Computed values

With MACE-MPA-0 (machine-learned potential), we obtain for NaCu2VSe4 [P-42m] an elastic constant C11 of 43.46 GPa, an elastic constant C12 of 6.51 GPa, an elastic constant C13 of 7.89 GPa, an elastic constant C33 of 27.62 GPa and an elastic constant C44 of -2.49 GPa.
With PET-MAD-S 1.6 (machine-learned potential), we obtain for trigonal V6CO2 [P-31m, No. 162] an elastic constant C11 of 289.8 GPa, an elastic constant C12 of 233.0 GPa, an elastic constant C13 of 213.4 GPa, an elastic constant C33 of 307.8 GPa and an elastic constant C44 of 45.96 GPa.
With PET-OMat-S (machine-learned potential), we obtain for tetragonal CsRbBa2P2 [P-4m2, No. 115] an elastic constant C11 of 30.32 GPa, an elastic constant C12 of 26.14 GPa, an elastic constant C13 of 13.36 GPa, an elastic constant C33 of 42.59 GPa and an elastic constant C44 of 0.25 GPa.
With DFT-PBEsol, we obtain for tetragonal NbRh2Fe [P4/mmm, No. 123] (remark: doubtful: the cell is unstable against strain in DFT) an elastic constant C11 of 230.0 GPa, an elastic constant C12 of 303.9 GPa, an elastic constant C13 of 148.8 GPa, an elastic constant C33 of 415.7 GPa and an elastic constant C44 of 85.36 GPa.
Calculations on tetragonal Ta8Ge [I4/mmm, No. 139] with DFT-PBEsol (remark: doubtful: the cell is unstable against strain in DFT) yield an elastic constant C11 of 193.1 GPa, an elastic constant C12 of 260.9 GPa, an elastic constant C13 of 162.4 GPa, an elastic constant C33 of 277.7 GPa and an elastic constant C44 of 85.89 GPa.
With PET-MAD-S 1.6+D3(BJ) (machine-learned potential), we obtain for tetragonal AgAsF4 [P4/mmm, No. 123] an elastic constant C11 of 156.5 GPa, an elastic constant C12 of 86.56 GPa, an elastic constant C13 of 59.65 GPa, an elastic constant C33 of 148.2 GPa and an elastic constant C44 of -4.56 GPa.
Calculations on tetragonal TiGe [P4/mmm, No. 123] with DFT-r2SCAN (remark: doubtful: the cell is unstable against strain in DFT) yield an elastic constant C11 of 213.1 GPa, an elastic constant C12 of 65.30 GPa, an elastic constant C13 of 92.22 GPa, an elastic constant C33 of 227.0 GPa and an elastic constant C44 of 30.06 GPa.
With MACE-MPA-0 (machine-learned potential), we obtain for SrRhO3 [P63/mmc] an elastic constant C11 of 152.9 GPa, an elastic constant C12 of 64.56 GPa, an elastic constant C13 of 53.06 GPa, an elastic constant C33 of 144.9 GPa and an elastic constant C44 of -15.20 GPa.
With PET-OMat-S (machine-learned potential), we obtain for rhombohedral Ti2CoPtSi2 [R3m, No. 160] an elastic constant C11 of 199.9 GPa, an elastic constant C12 of 103.4 GPa, an elastic constant C13 of 126.0 GPa, an elastic constant C33 of 181.9 GPa and an elastic constant C44 of -44.18 GPa.
Calculations on rhombohedral Mn4GaSn3 [R3, No. 146] with SevenNet-l3i5 (machine-learned potential) yield an elastic constant C11 of 29.11 GPa, an elastic constant C12 of 64.55 GPa, an elastic constant C13 of 18.59 GPa, an elastic constant C33 of 80.74 GPa and an elastic constant C44 of 11.30 GPa.
Calculations on trigonal HfMo2Se8 [P-3m1, No. 164] with PET-OMAD-S+D3(BJ) (machine-learned potential) (remark: doubtful: it relaxed to a cell whose proportions differ from the given one's by over 8%) yield an elastic constant C11 of 52.87 GPa, an elastic constant C12 of 72.18 GPa, an elastic constant C13 of 24.89 GPa, an elastic constant C33 of 26.96 GPa and an elastic constant C44 of 9.73 GPa.
Calculations on Li3MoO3H3 [R3] with MACE-MPA-0 (machine-learned potential) (remark: doubtful: it relaxed to a cell whose proportions differ from the given one's by over 8%) yield an elastic constant C11 of 113.4 GPa, an elastic constant C12 of 49.73 GPa, an elastic constant C13 of 12.97 GPa, an elastic constant C33 of 29.95 GPa and an elastic constant C44 of -6.78 GPa.
Calculations on cubic MoF6 (molybdenum(VI) fluoride) [Im-3m, No. 229] (6 GPa) with r²SCAN+D3(BJ) yield an elastic constant C11 of 161.3 GPa, an elastic constant C12 of 9.96 GPa and an elastic constant C44 of -13.87 GPa.
With PET-MAD-S 1.6 (machine-learned potential), we obtain for trigonal La2Au6Tl [P-3m1, No. 164] (cell parameters taken from La2Au6Al) an elastic constant C11 of 120.2 GPa, an elastic constant C12 of 105.7 GPa, an elastic constant C13 of 112.5 GPa, an elastic constant C33 of 147.8 GPa and an elastic constant C44 of 26.77 GPa.
With GFN1-xTB (tight binding), we obtain for trigonal ZrSi4C5 [P3m1, No. 156] (remark: doubtful: the cell is unstable against strain in DFT) an elastic constant C11 of 335.7 GPa, an elastic constant C12 of 111.0 GPa, an elastic constant C13 of 80.22 GPa, an elastic constant C33 of 335.8 GPa and an elastic constant C44 of -31.01 GPa.
With SevenNet-l3i5 (machine-learned potential), we obtain for tetragonal La2Ni4AuSi3 [P-4m2, No. 115] an elastic constant C11 of 156.5 GPa, an elastic constant C12 of 92.02 GPa, an elastic constant C13 of 107.2 GPa, an elastic constant C33 of 174.6 GPa and an elastic constant C44 of -136.2 GPa.
With DFT-r2SCAN, we obtain for tetragonal KIF [I4/mmm, No. 139] an elastic constant C11 of 40.14 GPa, an elastic constant C12 of 4.53 GPa, an elastic constant C13 of 12.78 GPa, an elastic constant C33 of 72.20 GPa and an elastic constant C44 of -1.94 GPa.
Calculations on tetragonal LaAu4Zn3 [P4/mmm, No. 123] with PET-OMat-S (machine-learned potential) yield an elastic constant C11 of 92.58 GPa, an elastic constant C12 of 54.27 GPa, an elastic constant C13 of 82.20 GPa, an elastic constant C33 of 114.3 GPa and an elastic constant C44 of -2.51 GPa.
Calculations on V5Ru4Pt [P4/mmm] with PET-OMat-S (machine-learned potential) yield an elastic constant C11 of 206.8 GPa, an elastic constant C12 of 278.8 GPa, an elastic constant C13 of 176.4 GPa, an elastic constant C33 of 316.7 GPa and an elastic constant C44 of 79.42 GPa.
With DFT-PBEsol, we obtain for trigonal NiTl2F6 [P-3m1, No. 164] (cell parameters taken from PdTl2F6) an elastic constant C11 of 30.37 GPa, an elastic constant C12 of 16.81 GPa, an elastic constant C13 of 2.21 GPa, an elastic constant C33 of 19.30 GPa and an elastic constant C44 of 0.43 GPa.
Calculations on VMn3 [Pm-3m] with MACE-MPA-0 (machine-learned potential) yield an elastic constant C11 of 96.74 GPa, an elastic constant C12 of 140.1 GPa and an elastic constant C44 of 84.92 GPa.
Calculations on rhombohedral Rb2O (dirubidium oxide) [R-3m, No. 166] with SevenNet-0 (machine-learned potential) yield an elastic constant C11 of 27.71 GPa, an elastic constant C12 of 5.49 GPa, an elastic constant C13 of -0.01 GPa, an elastic constant C33 of -0.01 GPa and an elastic constant C44 of 0.00 GPa.
Calculations on TiMo2Ni [R-3m] with PET-OMat-S (machine-learned potential) yield an elastic constant C11 of 187.1 GPa, an elastic constant C12 of 209.7 GPa, an elastic constant C13 of 120.8 GPa, an elastic constant C33 of 294.3 GPa and an elastic constant C44 of -284.5 GPa.
With SevenNet-l3i5 (machine-learned potential), we obtain for cubic Fe2MnNi [Fm-3m, No. 225] an elastic constant C11 of 147.6 GPa, an elastic constant C12 of 172.4 GPa and an elastic constant C44 of 149.1 GPa.
Calculations on CrVMoN3 [P3m1] with SevenNet-0 (machine-learned potential) yield an elastic constant C11 of 338.3 GPa, an elastic constant C12 of 344.8 GPa, an elastic constant C13 of 315.6 GPa, an elastic constant C33 of 380.9 GPa and an elastic constant C44 of 39.17 GPa.
With MACE-MPA-0 (machine-learned potential), we obtain for tetragonal Zn2AuAl [P4/mmm, No. 123] (cell parameters taken from Ag2AuAl) an elastic constant C11 of 50.89 GPa, an elastic constant C12 of 54.49 GPa, an elastic constant C13 of 45.91 GPa, an elastic constant C33 of 81.28 GPa and an elastic constant C44 of 0.62 GPa.
Calculations on rhombohedral RbBr3 (rubidium tribromide) [R-3m, No. 166] (cell parameters taken from KBr3) with DFT-PBEsol yield an elastic constant C11 of 11.14 GPa, an elastic constant C12 of 14.34 GPa, an elastic constant C13 of 14.06 GPa, an elastic constant C33 of 22.70 GPa and an elastic constant C44 of -1.61 GPa.
With BEEF-vdW, we obtain for trigonal Ag2CdSTe [P3m1, No. 156] an elastic constant C11 of 54.38 GPa, an elastic constant C12 of 49.97 GPa, an elastic constant C13 of 32.68 GPa, an elastic constant C33 of 57.90 GPa and an elastic constant C44 of 3.02 GPa.
With EAM (force field), we obtain for rhombohedral W2CoCuAl4 [R-3m, No. 166] an elastic constant C11 of 118.3 GPa, an elastic constant C12 of 84.87 GPa, an elastic constant C13 of 64.51 GPa, an elastic constant C33 of 138.5 GPa and an elastic constant C44 of -5.43 GPa.
With PET-OMAD-S (machine-learned potential), we obtain for tetragonal V7Li [I4/mmm, No. 139] an elastic constant C11 of 169.8 GPa, an elastic constant C12 of 138.8 GPa, an elastic constant C13 of 118.3 GPa, an elastic constant C33 of 186.0 GPa and an elastic constant C44 of 0.07 GPa.
With EAM (force field), we obtain for Pd2Cu3 [I4/mmm] (remark: doubtful: it relaxed to a cell whose proportions differ from the given one's by over 8%) an elastic constant C11 of 133.7 GPa, an elastic constant C12 of 157.6 GPa, an elastic constant C13 of 137.4 GPa, an elastic constant C33 of 172.6 GPa and an elastic constant C44 of 68.34 GPa.
With DFT-r2SCAN, we obtain for hexagonal Sn2N2Se [P6_3/mmc, No. 194] (remark: doubtful: the cell is unstable against strain in DFT) an elastic constant C11 of 115.9 GPa, an elastic constant C12 of 189.8 GPa, an elastic constant C13 of 79.64 GPa, an elastic constant C33 of 194.2 GPa and an elastic constant C44 of -60.33 GPa.